First-principles data

r2SCAN+rVV10 gives one H2O molecule on free-standing graphene with a divacancy whose 4 rim atoms are replaced by O (remark: r2SCAN+rVV10 missed its lab check on the few such cases measured) an energy relative to the free gas (at the transition state for passing through) of 4.07 eV, an adsorption energy (in its physisorption well, negative if bound) of -0.282 eV and a barrier to pass through the sheet from its physisorption well of 4.35 eV.
RPBE-D3(0) on r2SCAN+rVV10 geometries predicts that an individual N2 molecule on an unsupported, one-atom-thick h-BN membrane perforated by removing one six-atom ring, with each of the 6 rim atoms bonded to one hydrogen atom (remark: r2SCAN+rVV10 missed its lab check on the few such cases measured; partly strain, at r2SCAN+rVV10's lattice constant) has an energy relative to the free gas (at the transition state for passing through) of 1.26 eV and a barrier to pass through the sheet from its physisorption well of 1.37 eV.